compound; space group; case; method; formation energy [eV]
tetragonal Ta2Mo intermetallic; I4/mmm, #139; neutral V_Mo, 27-atom cell, Ta-rich; PET-OMat-S (machine-learned potential); 2.45